Computed values

tantalum at the coincidence interface of rhodium (111) with silicon-terminated 3C-SiC(111), one solute atom per 0.75 nm², matched at 4:3 surface cells, rotated by 30°, SiC strained by 0.7% and 0.7%
functional: GGA-PBEsol
remark: not checked against measurements; an idealized interface, with no sites tried inside the SiC
E_seg at the most favorable segregation site, relative to a substitutional site in bulk Rh (negative if bound): -0.13 eV

hafnium at the Σ3 (112)[1-10] symmetric tilt grain boundary in fcc rhodium, one solute atom per 0.71 nm²
functional: r²SCAN
remark: this method missed its lab check
E_seg at the most favorable segregation site, relative to a substitutional site in bulk Rh (negative if bound): -0.21 eV

Mo at the Rh(111)/TaN(0001) coincidence interface with Ta-terminated WC-type TaN, one solute atom per 1.00 nm², matched at 16:13 surface cells, rotated by 13.9°, TaN strained by 1.5% and 1.5%
functional: r²SCAN
remark: not checked against measurements; an idealized interface, with no sites tried inside the TaN
E_seg at the most favorable segregation site, relative to a substitutional site in bulk Rh (negative if bound): 0.19 eV